According to PBEsol, VTl3Se4 in I-43m, cubic (-1.5% (001) biaxial strain) has an energy difference ΔE with respect to the unstrained lattice of 2.745 meV per atom and a mean in-plane stress (negative in compression) of -0.936 GPa.
At the PBE level, anatase TiO2 (+3% (001) biaxial strain) shows an energy difference ΔE with respect to the unstrained lattice of 17.19 meV per atom and a mean in-plane stress (negative in compression) of 7.930 GPa.
At the MACE-MPA-0 (machine-learned potential) level, MgGeO3 in R32 (+1.6% biaxial strain in the (11-20) plane) shows an energy difference ΔE with respect to the unstrained lattice of 4.930 meV per atom and a mean in-plane stress (negative in compression) of 4.812 GPa.
According to PBEsol, scheelite HfGeO4 (shear strain of +4.5% between the [100] and [001] directions) has an energy difference ΔE with respect to the unstrained lattice of 5.230 meV per atom and a shear stress of 3.610 GPa.
At the CHGNet 0.3.0 (machine-learned potential) level, Cr2MnS4 in C2/m, monoclinic (+2.4% [010] uniaxial strain) shows an energy difference ΔE with respect to the unstrained lattice of 1.979 meV per atom and a uniaxial stress (+ tensile, − compressive) of 1.666 GPa.
According to Stillinger-Weber (force field), Zn3Cd2S3Te2 in R3m, rhombohedral (+1% (11-20) biaxial strain) has an energy difference ΔE with respect to the unstrained lattice of 2.009 meV per atom and a mean in-plane stress (negative in compression) of 1.263 GPa.
According to PET-OMAD-S (machine-learned potential), monoclinic RbTaO3 in C2/m (+3.6% uniaxial strain along [010]) has an energy difference ΔE with respect to the unstrained lattice of 7.950 meV per atom and a uniaxial stress (+ tensile, − compressive) of 4.379 GPa.
According to PET-OMat-S (machine-learned potential), PbIn2P2 in Cmcm, orthorhombic (-0.8% [100] uniaxial strain) has an energy difference ΔE with respect to the unstrained lattice of 0.456 meV per atom and a uniaxial stress (+ tensile, − compressive) of -0.696 GPa.
According to rigid-ion Morse (force field), wurtzite MgO (-3% (11-20) biaxial strain) has an energy difference ΔE with respect to the unstrained lattice of 5.085 meV per atom and a mean in-plane stress (negative in compression) of -1.795 GPa.
According to PBEsol, SnSi5 in P21/m, monoclinic (+2% (001) biaxial strain) has an energy difference ΔE with respect to the unstrained lattice of 9.606 meV per atom and a mean in-plane stress (negative in compression) of 3.407 GPa.
According to EAM (force field), alpha-Zr in P63/mmc, hexagonal (+2% [11-20] uniaxial strain) has an energy difference ΔE with respect to the unstrained lattice of 2.783 meV per atom and a uniaxial stress (+ tensile, − compressive) of 1.940 GPa.
At the PBEsol level, monoclinic WO3 in P21/c, monoclinic (+1.2% (100) biaxial strain) shows an energy difference ΔE with respect to the unstrained lattice of 0.806 meV per atom and a mean in-plane stress (negative in compression) of 1.286 GPa.